DFT results

tBuNH2 adsorbed on Ru(0001), with a full layer of H in fcc hollows (molecular adsorption, coverage 0.99 nm⁻²) was studied in r2SCAN+rVV10, where its net charge of the adsorbed species by Bader partitioning equals 0.12 e and its Δφ upon adsorption equals -1.03 eV.

H2 adsorbed on O-precovered Mo(110) with 8.0 O atoms per nm² (1.12 nm² of surface per periodic cell) was studied in rev-vdW-DF2, where its net charge of the adsorbed species by Bader analysis equals 0.00 e, its work function shift upon adsorption equals -0.02 eV and its highest-frequency harmonic mode of the adsorbate equals 4270 1/cm.